Calculated properties

Q: What does r2SCAN meta-GGA give for CuInSnSe4 (Imma, no. 74)?
A: The shear modulus is 26 GPa and the Young's modulus is 69 GPa.

Q: What does r2SCAN meta-GGA give for Nb5GaSb2 (I4/mcm, no. 140)?
A: The shear modulus is 94 GPa and the Young's modulus is 239 GPa.

Task: estimate the r²SCAN+rVV10 result for CdSn2Sb2 (R-3m, no. 166).
Answer: shear modulus 8 GPa and Young's modulus 22 GPa

Q: What does r²SCAN+U give for Sr3FeMoO7 (I4mm, no. 107)?
A: The shear modulus is 66 GPa and the Young's modulus is 169 GPa.